- RbMnCl4 [P21/c, No. 14]: r2SCAN+U formation energy -1.6 eV per atom
- KCo2Sb2 [I4/mmm]: PBEsol formation energy -0.1 eV per atom
- MnC3S [Pmm2, No. 25]: r2SCAN+rVV10 formation energy -0.4 eV per atom
- Ti3Ru3SiP2 [P-62m]: PBE formation energy -1.0 eV per atom
- TiBO3 [C2/c, No. 15]: PBE formation energy -2.6 eV per atom
- Sr2BeN2 [C2/m, No. 12]: r²SCAN formation energy -0.9 eV per atom
- Na(BH4)2 [Fm-3m, No. 225]: r²SCAN formation energy 0.1 eV per atom
- SbSeBr [Pnma, No. 62]: HSEsol formation energy -0.5 eV per atom
- half-Heusler LiCaP [F-43m]: r2SCANh formation energy -1.1 eV per atom
- SrMnO2 [I-42d, No. 122]: r2SCAN+U formation energy -2.4 eV per atom
- Rb2Tl8S5 [P1, No. 1]: r2SCAN+rVV10 formation energy -0.6 eV per atom
- Cs5At4Cl [P4/mmm, No. 123]: r2SCAN+rVV10 formation energy -1.7 eV per atom
- CuTa3S6 [Cmc21, No. 36], spin-paired calculation: PBE formation energy -1.0 eV per atom
- ScZrBi [I4/mmm, No. 139]: r²SCAN formation energy -0.4 eV per atom
- LiCrO2 [I41/amd, No. 141]: r²SCAN formation energy -2.4 eV per atom
- VCl2 [Fd-3m, No. 227]: r2SCAN+U formation energy -1.6 eV per atom; vs observed: VCl2 (P-3m1): formation enthalpy = -452 kJ/mol (298 K)